DFT results

r²SCAN run on CrPt9Cu2 (space group P4/mmm) (remark: doubtful) finished: elastic constant C44 = 103.5 GPa, Voigt-Reuss-Hill Poisson ratio ν_VRH = 0.346, vL (polycrystal) = 4.375 km/s, transverse sound velocity vt of the polycrystalline aggregate = 2.124 km/s, Debye temperature from elastic constants = 291.1 K
PBEsol+DMFT run on TiCo5 (space group F-43m, cubic), under biaxial strain of +0.75% in the (001) plane finished: largest lasting magnetic moment of any d shell in the paramagnetic regime = 1.309 μB, largest instantaneous d-shell magnetic moment = 1.754 μB, m*/m_band = 2.447
PBEsol run on Ta5CrMn6 (space group Immm) finished: density of states within about 0.4 eV of the Fermi energy = 0.735 states/eV per atom
HSE06 run on SrRh2Se6 (space group P-31m, trigonal) finished: cell volume per atom = 23.2 Å³/atom